| Compound | System | Functional | Remark | Result |
|---|---|---|---|---|
| Al(N(CH3)2)2(iPr-amd) adsorbed on Al/Ni-terminated NiAl(110) | iPr-amd: N,N'-diisopropylacetamidinate | rev-vdW-DF2 | this method missed its lab check | adsorption energy E_ads (negative = bound) -1.99 eV; formation energy relative to Al(s), CH4(g), NH3(g) and H2(g) 6.78 eV |
| SiO2/Si(001) (model 2) | Si dangling bond (backed by three Si, a model of the Pb1 centre) near the interface, 1.1 Å into the Si from interface 2, total charge 0, reaction: Si-H → H in one of that atom's back bonds | RPBE + transition-state theory with a kT/h prefactor | one path at one site in one model; the bonds that change differ from those named; an end point may not be fully relaxed; more than one step, with one saddle converged; the path dips below its end; the same calculation in HSE06 missed its lab check | log10 of the reverse-reaction rate per second with zero-point vibrational energy correction, 125 °C 8.6; log10 of the reverse-reaction rate per second with zero-point vibrational energy correction, 400 °C 10.6 |
| CCHC* → CHC* + C* on Ir(111) | - | rev-vdW-DF2 | this method missed its lab check | energy barrier for the surface reaction from the adsorbed initial state 1.20 eV |
| amorphous InGaZnO_x (In/Ga/Zn molar ratio 1/2/1) | In atom (neighbours O at 2.08, 2.14, 2.19, 2.21 and 2.35 Å; nearest metal Ga at 2.98 Å; 2.35 Å from the defect) at an O vacancy (charge +1; the missing O was bonded to 1 In, 2 Ga and 1 Zn; nearest metals Ga at 1.9 Å, Zn at 2.0 Å, In at 2.3 Å, Ga at 2.5 Å and Ga at 3.1 Å) | DFT-r2SCAN | a learned potential made the glass; this form is never the stable one in HSE06 | s-projected atomic spin population (PAW sphere) 0.015 electrons; l = 1 projected spin population in the atom's PAW augmentation sphere 0.012 electrons; d component of the site-projected spin magnetisation (PAW sphere) 0.004 electrons |